First-principles data

At the harmonic transition-state theory on rev-vdW-DF2 level, the reaction Ru(Me-amd)2(CO)2* + O* → Ru(Me-amd)2(CO)* + CO2* on Ru(10-15) (Me-amd: N,N'-dimethylacetamidinate) (remark: this method missed its lab check on barriers; only an estimate, as no saddle converged) shows a log10 of the forward rate constant in s⁻¹ (200 °C, per site at unit coverages) of -7.9, a log10 of the forward rate constant in s⁻¹ (300 °C, per site at unit coverages) of -4.0, a log10 of the forward rate constant in s⁻¹ (400 °C, per site at unit coverages) of -1.3 and a log10 of the backward rate constant in s⁻¹ (300 °C, per site at unit coverages) of -6.0.